Computed values

formula & space group & system & functional & average phonon linewidth-to-frequency ratio at room temperature from the Boltzmann transport equation with HSE06 [%] \\
\hline
Cd4OF6 & P42/nmc & temperature: 300 & Boltzmann equation in the hybrid HSE06 & 8.01 \\